{"compound": "interstitial H in amorphous InGaZnO4", "system": "168-atom sample no. 7", "method": "r²SCAN + transition-state theory", "remark": "a learned potential made the glass; the activation energy is too high, to judge by measurements", "activation energy of the defect's diffusivity (charge +1, 100 to 400 °C) [eV]": 0.99, "log10 of the diffusivity's Arrhenius prefactor in cm²/s (charge +1, 100 to 400 °C)": -2.5}
{"compound": "O-vacancy defect in a-In-Ga-Zn-O of metal composition In:Ga:Zn = 3:1:1 (atomic)", "system": "168-atom sample no. 7", "method": "HISS + transition-state theory with r²SCAN prefactors", "remark": "a learned potential made the glass; not checked against measurements; corrected for the glass's own relaxation", "activation energy of the defect's diffusivity (charge +2, 100 to 400 °C) [eV]": 1.34, "log10 of the diffusivity's Arrhenius prefactor in cm²/s (charge +2, 100 to 400 °C)": -0.2}
{"compound": "interstitial H in amorphous In-Sn-Zn oxide (In:Sn:Zn = 1:1:1)", "system": "150-atom sample no. 1", "method": "HSE06 + transition-state theory with r²SCAN prefactors", "remark": "a learned potential made the glass; the activation energy is too high, to judge by measurements on In-Ga-Zn oxides", "activation energy of the defect's diffusivity (charge +1, 100 to 400 °C) [eV]": 1.47, "log10 of the diffusivity's Arrhenius prefactor in cm²/s (charge +1, 100 to 400 °C)": -1.7}
{"compound": "interstitial hydrogen in amorphous tin zinc oxide (Sn:Zn = 1:2)", "system": "mean over samples", "method": "r²SCAN + transition-state theory", "remark": "a learned potential made the glass; the activation energy is too high, to judge by measurements on In-Ga-Zn oxides", "activation energy of the defect's diffusivity (charge +1, 100 to 400 °C) [eV]": 1.04}
{"compound": "interstitial H in amorphous Ga2O3", "system": "180-atom sample no. 8", "method": "DD-PBE0 + transition-state theory with r²SCAN prefactors", "remark": "a learned potential made the glass; the activation energy is too high, to judge by measurements", "activation energy of the defect's diffusivity (charge +1, 100 to 400 °C) [eV]": 1.14}